DFT results

Crystal  Symmetry  System  Functional  Volume per atom [A^3/atom]
Zr2HfSe6  P-31m  P-31m ordering, 33% unlike pairs  PET-OMat-S+D3(BJ) (machine-learned potential)  24.3